| formula | space group | method | result |
|---|---|---|---|
| Ba3Mg4Pd4 | Immm | DFT (r2SCAN) | optical reflectivity R at 450 nm 45 %; optical reflectivity R at 550 nm 52 %; optical reflectivity R at 633 nm 56 %; optical reflectivity R at 650 nm 57 % |
| RbZn2P3O10 | C2/c | DFT (r2SCAN) | average Rb Bader charge 0.92 e; average Zn Bader charge 1.41 e; average P Bader charge 3.87 e; average O Bader charge -1.54 e |